Calculations on the gas-phase dissociative electron attachment e⁻ + AlCl(NMe2)2 → Al(NMe2)2 + Cl⁻ with r²SCAN-D4//ωB97X-D3(BJ) (remark: not checked against measurements) yield a thermochemical threshold energy at 0 K of 1.56 eV.

Calculations on the formation of the Sn(OH)<sub>3</sub>⁺/F⁻ ion pair in electron collisions with free SnF(OH)<sub>3</sub> molecules with B2GP-PLYP-D3(BJ)//ωB97X-D3(BJ) (remark: not checked against measurements) yield a thermochemical threshold energy at 0 K of 9.46 eV.

With DD-PBE0 on HSE06 geometries, we obtain for O<sub>N</sub>-H<sub>i</sub> in orthorhombic disilicon dinitride oxide in Cmc2<sub>1</sub> (charge -1, spin 1/2, about C1 symmetry, nucleus: O with 2 Si at 1.63 Å, part of the defect, 3.88 Å from the atom with the most spin) (remark: this charge is never the stable one) an isotropic ¹⁷O hyperfine coupling a of -2.51 MHz, an axial ¹⁷O hyperfine coupling b (A∥ = a + 2b) of -0.36 MHz, a quadrupole coupling eQVzz/h of ¹⁷O of -5.28 MHz and a net spin on the atom (in its Voronoi cell) of 0.002 electrons.

Calculations on *HCN → *CN + *H over Ir(111) with optB88-vdW//rev-vdW-DF2 (remark: not checked against measurements) yield a reaction energy (each species adsorbed separately) of 0.05 eV.

Calculations on WS<sub>2</sub> (2H polytype, P63/mmc) containing 3.7×10²⁰ V atoms per cm³ on 2% of its W lattice sites (bulk layered crystal, periodic array of neutral dopants, at the undoped r2SCAN+rVV10 lattice, no spin-orbit coupling) with TASK on r²SCAN+rVV10 geometries (remark: not checked against measurements) yield a Fermi level below the valence band edge of 0.250 eV and a Fermi level below the conduction band edge of 1.585 eV.

With HSE06, we obtain for substitutional copper (Cu_Ga) near the interface in an amorphous Al<sub>2</sub>O<sub>3</sub>-on-InGaZnO<sub>4</sub> stack, both layers amorphous (1.9 Å into the amorphous InGaZnO4 from interface 1) (remark: one site in one model; includes a wider rearrangement of the stack; its depth differs with its charge; this method missed its lab check) a transition level above valence band of amorphous InGaZnO4 (+2/0) of 1.28 eV.

Calculations on a surface N atom (bonded to 2 H and Si, and to Hf of the adsorbate; donating an H bond to N; level with the adsorbate-free surface's top heavy atom; one of 2 alike) beside the adsorbed product of the step Hf-N-H* + WF6 → Hf-N-WF5* + HF (earlier: HfCl4 binds at N-H and loses Cl as HCl, then NH3 replaces the grafted group's Cl with NH2, releasing HCl (three times)) on Si<sub>3</sub>N<sub>4</sub>(0001) (β phase, NH<sub>2</sub>: 6.0 nm⁻², NH: 6.0 nm⁻²) (coverage 0.67 per nm²) with HSE06 ΔSCF on r²SCAN+rVV10 geometries (remark: its lab check passed, but had no case like this; the product may have lower forms) yield a core-level N 1s binding energy (from the vacuum level of the adsorbate-free surface, calibrated to one measured line) of 402.66 eV and a core-level N 1s binding-energy shift (relative to the substrate's own line) of 2.23 eV.

With PBE0-D3(BJ)//ωB97X-D3(BJ), we obtain for the gas-phase dissociative ionization e⁻ + SiMe2(nPr) → SiMe(nPr)⁺ + CH3 + 2 e⁻ (remark: not checked against measurements) a thermochemical threshold energy at 0 K of 10.04 eV.

Calculations on an O atom (bonded to 2 In and 1 Ga; 3.31 Å from the defect) at an O vacancy holding one H (charge +1; as H on metal; the missing O was bonded to 2 In and 2 Ga; nearest metals Ga at 1.8 Å, Ga at 2.1 Å, In at 2.5 Å, In at 2.5 Å and Zn at 3.2 Å) in amorphous In-Ga-Zn-O (In:Ga:Zn = 4:2:3) with r²SCAN (remark: such values missed their lab check; a learned potential made the glass) yield a quadrupole coupling C_Q of ¹⁷O of 5.06 MHz and a field-gradient asymmetry η of 0.49.

With rev-vdW-DF2, we obtain for the ε-TaN(10-11) surface reaction Ta(CH<sub>3</sub>)<sub>3</sub>(NH<sub>2</sub>)Cl<sub>2</sub>(ad) + H(ad) → Ta(CH<sub>3</sub>)<sub>2</sub>(NH<sub>2</sub>)Cl<sub>2</sub>(ad) + CH<sub>4</sub>(ad) (N termination) (remark: this method puts whole depositions too far uphill; a bond is so stretched that an adsorbate may be little more than its pieces; a pose with a barely broken bond is lower) a reaction energy (each species adsorbed separately) of -1.61 eV.

With r²SCAN-D4/SMD//B3LYP-D4 with 12 explicit outer waters, we obtain for the aqueous complexation reaction [Bi(H<sub>2</sub>O)<sub>8</sub>]³⁺ + C<sub>3</sub>H<sub>3</sub>N<sub>2</sub>⁻ = [Bi(C<sub>3</sub>H<sub>4</sub>N<sub>2</sub>)(OH)(H<sub>2</sub>O)<sub>5</sub>]²⁺ + 2 H<sub>2</sub>O (ligand, in any protonation state: imidazole) (remark: the same calculation in ωB97M-V/SMD missed its lab check; the method's mean absolute error on like measurements is 1.9 log units) a log10 of the binding constant at 25 °C of 15.7.

With r²SCAN+rVV10, we obtain for a C atom (in C2H5S; bonded to 3 H and C) of reacted EtSH (split into C2H5S (on Zn) and H (on O)) on (0001) face of wurtzite-structure ZnO after hydroxylation, carrying 5.6 OH bridges per nm² (coverage 0.92 per nm²) (remark: the slab has an unscreened polarization field; other products may be lower) a shortest bond length C-H of 1.09 Å, a longest bond length C-H of 1.10 Å, a bond length C-C of 1.52 Å and a height above the adsorbate-free surface's top heavy atom of 1.8 Å.

Calculations on a Si atom (in Cl2Si; bonded to 2 Cl, and to 2 O of the surface) of reacted SiCl4 (split into Cl2Si (on O) and 2 × Cl (on Al)) on bare amorphous Al2O3 (coverage 0.90 per nm²) with PBEsol ΔSCF on r²SCAN+rVV10 geometries (remark: not checked against measurements; one small patch, and a learned potential made the glass; other products may be lower) yield a core-level Si 2p3/2 binding-energy shift (relative to Si bonded to 4 Cl in gaseous SiCl4) of -0.53 eV.

With r²SCAN-D4//ωB97X-D3(BJ), we obtain for the gas-phase dissociative ionization e⁻ + MoMeF → MoF + CH3⁺ + 2 e⁻ (remark: not checked against measurements) a thermochemical threshold energy at 0 K of 12.46 eV.

Calculations on a C atom (bonded to 2 H, C and Ga, and to Mo of the surface; one of 2 alike) of intact adsorbed GaEt3 on bare Mo(110) (coverage 0.89 per nm²) with RPBE ΔSCF on r²SCAN+rVV10 geometries (remark: not checked against measurements; at best metastable, as a reacted form is lower) yield a core-level C 1s binding-energy shift (relative to C bonded to 2 H, C and Ga in gaseous GaEt3, after adding the adsorbate-free surface's work function) of -1.24 eV.

With r²SCAN-D4//ωB97X-D3(BJ), we obtain for the gas-phase dissociative ionization e⁻ + BH2(iPr) → BH2⁺ + iPr + 2 e⁻ (remark: not checked against measurements) a thermochemical threshold energy at 0 K of 12.36 eV.

Calculations on HCOOH(ads) → CHOH(ads) + O(ads) on Rh(111) at a CH<sub>2</sub>CHCH<sub>2</sub> precoverage of 3.0 nm⁻² (1.01 nm² cell) with harmonic transition-state theory on RPBE//rev-vdW-DF2 yield a log10 of the backward rate constant in s⁻¹ (300 °C, per site at unit coverages) of 6.9 and a log10 of the reaction probability per collision from the gas (300 °C, if the layer doesn't block it) of -18.5.

Calculations on *AlHF → *AlH + *F on the Al/Ir-terminated IrAl(110) facet with harmonic transition-state theory on rev-vdW-DF2 (remark: this method missed its lab check on barriers; a bond is so stretched that an adsorbate may be little more than its pieces) yield a log10 of the forward rate constant in s⁻¹ (200 °C) of -5.1, a log10 of the forward rate constant in s⁻¹ (300 °C) of -2.0 and a log10 of the forward rate constant in s⁻¹ (400 °C) of 0.1.

With harmonic transition-state theory on RPBE//rev-vdW-DF2, we obtain for the surface reaction cyclo[C(CCH<sub>2</sub>)CHCH(O)CHCH](ads) → cyclo[C(CCH)CHCH(O)CHCH](ads) + H(ads) on Ru(10-11) a log10 of the forward rate constant in s⁻¹ (200 °C) of 9.7, a log10 of the forward rate constant in s⁻¹ (300 °C) of 10.3, a log10 of the forward rate constant in s⁻¹ (400 °C) of 10.8 and a log10 of the backward rate constant in s⁻¹ (300 °C, per site at unit coverages) of 6.8.

Calculations on gaseous ICN (name: cyanogen iodide) with ωB97M-V//ωB97X-D3(BJ) (remark: not checked against measurements) yield a vertical electron affinity of 0.04 eV, an adiabatic electron affinity of 1.65 eV and an anion vertical detachment energy of 3.47 eV.

Calculations on monoclinic Hf<sub>0.5</sub>Zr<sub>0.5</sub>O<sub>2</sub>, space group P21/c, with Ge substituted on 18.8% of the cation sublattice (stress-free, one quasi-random Hf13Zr13Ge6O64 cell) with r²SCAN+rVV10 (remark: the monoclinic phase is strongly distorted) yield a mean Bader charge of Ge of 2.52 e, a mean Bader charge of Hf of 2.72 e, a mean Bader charge of Zr of 2.69 e and a mean Bader charge of O of -1.33 e.

Calculations on a free-standing (110) film of 4 cation layers cut from rutile (P42/mnm) TiO2 (2×1 cell, with 2 HF taken up on each face per 38 Å² cell) with r²SCAN on r²SCAN+rVV10 geometries (remark: not checked against measurements; sensitive to the arrangement of H) yield a magnitude of the difference between its faces' vacuum levels of 0.00 eV.

Calculations on Al<sub>Si</sub>-V<sub>Si</sub> in diamond cubic silicon (charge 0, spin 1/2, about C2h symmetry, nucleus: Si with 4 Si at 2.34 to 2.36 Å, 2.36 Å from the atom with the most spin, mean of 4 alike) with PBEsol on HSE06 geometries (remark: sensitive to the k-mesh; the isotropic part lacks core polarization) yield an isotropic ²⁹Si hyperfine coupling a of -5.17 MHz and an axial ²⁹Si hyperfine coupling b (A∥ = a + 2b) of -2.16 MHz.

With HSE06, we obtain for a Mg<sub>Si</sub> center in alpha-quartz silica (charge -1, spin 1/2, about C1 symmetry, nucleus: Mg with 4 O at 1.84 to 2.01 Å, part of the defect, 2.01 Å from the atom with the most spin) (remark: HSE06, which gave the structure, may spread the hole too far) a quadrupole coupling eQVzz/h of ²⁵Mg of 18.1 MHz, a field-gradient asymmetry η of 0.31, a net spin on the atom (in its Voronoi cell) of -0.007 electrons, a net s spin on the atom (in its PAW sphere) of -0.001 electrons, a net p spin on the atom (in its PAW sphere) of -0.002 electrons and a net d spin on the atom (in its PAW sphere) of -0.001 electrons.